First-principles data

formula & space group & measured & theory & remark & result \\
\hline
In6AlGaP2Sb6 & Imm2 & - & DFT-r2SCAN & - & density 5.257 g/cm³; mean distance to the nearest neighbour 2.621 Å; lattice constant a 8.885 Å; lattice constant b 8.904 Å; lattice constant c 12.60 Å; mean distance from Ga to its 4 nearest neighbours 2.650 Å \\
Y3GaSc6N10 & Pm, No. 6 & - & DFT-PBEsol & - & density 5.134 g/cm³; mean distance to the nearest neighbour 2.204 Å; lattice constant a 7.211 Å; lattice constant b 4.598 Å; lattice constant c 7.281 Å; β of the conventional cell 90.24 ° \\
Si5GeN8 & Pm, No. 6 & - & DFT-PBEsol & - & density 3.581 g/cm³; mean distance to the nearest neighbour 1.742 Å; lattice constant a 7.677 Å; lattice constant b 2.938 Å; lattice constant c 7.701 Å; β of the conventional cell 119.8 ° \\
Ga3Al2Sb5 & Imm2, No. 44 & - & DFT-PBE & - & density 4.809 g/cm³; mean distance to the nearest neighbour 2.692 Å; lattice constant a 4.406 Å; lattice constant b 22.00 Å; lattice constant c 6.212 Å; mean distance from Ga to its 4 nearest neighbours 2.693 Å \\
Rh3CoNi2 & R32 & - & DFT-PBEsol & - & density 10.94 g/cm³; mean distance to the nearest neighbour 2.558 Å; lattice constant a 4.536 Å; lattice constant c 12.40 Å; mean distance from Co to its 12 nearest neighbours 2.590 Å; mean distance from Ni to its 12 nearest neighbours 2.589 Å \\
Ga4Te3S & Cm, No. 8 & - & r2SCAN+D3(BJ) & - & density 5.100 g/cm³; mean distance to the nearest neighbour 2.490 Å; lattice constant a 16.80 Å; lattice constant b 3.967 Å; lattice constant c 6.833 Å; β of the conventional cell 97.11 ° \\
SrCaGaTaO6 & I-4, No. 82 & - & DFT-PBEsol & - & density 6.639 g/cm³; mean distance to the nearest neighbour 2.083 Å; lattice constant a 5.478 Å; lattice constant c 7.908 Å; mean distance from Sr to its 12 nearest neighbours 2.772 Å; mean distance from Ca to its 12 nearest neighbours 2.765 Å \\
Hf3SiO8 & Immm, No. 71 & - & DFT-r2SCAN & - & density 8.551 g/cm³; mean distance to the nearest neighbour 1.908 Å; lattice constant a 6.175 Å; lattice constant b 6.563 Å; lattice constant c 6.627 Å; mean distance from Si to its 6 nearest neighbours 1.842 Å \\
Be2SeS & P-4m2, No. 115 & - & DFT-PBE & - & density 3.374 g/cm³; mean distance to the nearest neighbour 2.157 Å; mean distance from Se to its 4 nearest neighbours 2.218 Å; mean distance from S to its 4 nearest neighbours 2.137 Å \\
Zr2SnGeSi2N8 & Pm, No. 6 & - & DFT-PBE & - & density 4.552 g/cm³; mean distance to the nearest neighbour 1.863 Å; lattice constant a 8.243 Å; lattice constant b 3.207 Å; lattice constant c 8.337 Å; β of the conventional cell 116.2 ° \\
Sc2PCl3 & P4/mmm, No. 123 & - & DFT-PBE & - & density 2.759 g/cm³; mean distance to the nearest neighbour 2.538 Å; lattice constant a 5.229 Å; lattice constant c 5.000 Å; mean distance from Cl to its 2 nearest neighbours 2.538 Å \\
NaLiTaNbO6 & C2, No. 5 & - & DFT-PBE & - & density 4.964 g/cm³; mean distance to the nearest neighbour 2.004 Å; lattice constant a 5.179 Å; lattice constant b 9.744 Å; lattice constant c 5.373 Å; β of the conventional cell 99.45 ° \\
BaSr2Sn3O9 & P-3m1, No. 164 & - & DFT-PBE & - & density 6.405 g/cm³; mean distance to the nearest neighbour 2.221 Å; lattice constant a 5.837 Å; lattice constant c 7.142 Å; mean distance from Ba to its 12 nearest neighbours 2.938 Å; mean distance from Sr to its 12 nearest neighbours 2.907 Å \\
ZnCd3Te4 & P-43m, No. 215 & - & DFT (LDA) & - & density 6.052 g/cm³; mean distance to the nearest neighbour 2.674 Å; lattice constant a 6.304 Å; mean distance from Cd to its 4 nearest neighbours 2.770 Å; mean distance from Zn to its 4 nearest neighbours 2.616 Å \\
Ce4IrRuFe2Si4 & I-42m & - & DFT-PBEsol & - & density 8.104 g/cm³; mean distance to the nearest neighbour 2.571 Å; lattice constant a 5.730 Å; lattice constant c 13.45 Å; mean distance from Ru to its 4 nearest neighbours 2.373 Å; mean distance from Ir to its 4 nearest neighbours 2.392 Å \\
Mg3Zn3Te5Se & P31m, No. 157 & - & DFT-PBEsol & - & density 4.630 g/cm³; mean distance to the nearest neighbour 2.612 Å; lattice constant a 7.520 Å; lattice constant c 7.222 Å; mean distance from Te to its 4 nearest neighbours 2.710 Å; mean distance from Se to its 4 nearest neighbours 2.528 Å \\
TeSe & C2, No. 5 & - & PBE+D3(BJ) & - & density 6.099 g/cm³; mean distance to the nearest neighbour 2.672 Å; lattice constant a 13.30 Å; lattice constant b 4.177 Å; lattice constant c 7.243 Å; β of the conventional cell 123.0 ° \\
In4Sb3P & P-43m, No. 215 & - & DFT-PBE & - & density 5.309 g/cm³; mean distance to the nearest neighbour 2.719 Å; lattice constant a 6.444 Å; mean distance from Sb to its 4 nearest neighbours 2.842 Å \\
Sc3GaN4 & Pm-3m, No. 221 & - & DFT-PBEsol & - & density 5.001 g/cm³; mean distance to the nearest neighbour 2.212 Å; lattice constant a 4.423 Å; mean distance from Sc to its 6 nearest neighbours 2.212 Å; mean distance from Ga to its 6 nearest neighbours 2.212 Å \\
La2ScInO6 & P21/c & - & DFT-PBEsol & - & density 6.557 g/cm³; mean distance to the nearest neighbour 2.156 Å; lattice constant a 5.670 Å; lattice constant b 5.860 Å; lattice constant c 9.912 Å; β of the conventional cell 124.9 ° \\
Ni2PSbS2 & P21 & - & DFT-PBE & - & density 5.742 g/cm³; mean distance to the nearest neighbour 2.288 Å; lattice constant a 5.777 Å; lattice constant b 5.761 Å; lattice constant c 5.808 Å; β of the conventional cell 90.12 ° \\
AlInO3 & R32, No. 155 & - & DFT-PBEsol & - & density 5.951 g/cm³; mean distance to the nearest neighbour 1.973 Å; lattice constant a 5.192 Å; lattice constant c 13.61 Å; mean distance from Al to its 6 nearest neighbours 1.954 Å \\
tetragonal perovskite SrZrO3 & - & density = 5.3 g/cm³ (tetragonal perovskite, 1173 K, theoretical density), a = 5.85, c = 8.295 Å (tetragonal, high-temperature form, above 900 C) & DFT-r2SCAN & - & density 5.412 g/cm³; mean distance to the nearest neighbour 2.196 Å; lattice constant a 5.771 Å; lattice constant c 8.358 Å; mean distance from Zr to its 6 nearest neighbours 2.093 Å \\
H4MnO2Br2 & C2/m, No. 12 & density = 3.102 g/cm³ (CoCl2·2H2O type, monoclinic, 298 K, X-ray density) & DFT-r2SCAN & not the ground state & density 3.148 g/cm³; mean distance to the nearest neighbour 1.411 Å; lattice constant a 7.769 Å; lattice constant b 8.879 Å; lattice constant c 3.885 Å; β of the conventional cell 99.18 ° \\